| crystal | space group | functional | remark | volume [Å³ per atom] |
|---|---|---|---|---|
| MoAl3Cu2 | No. 123 | EAM (force field) | doubtful: it relaxed to a cell whose proportions differ from the given one's by over 8% | 15.6 |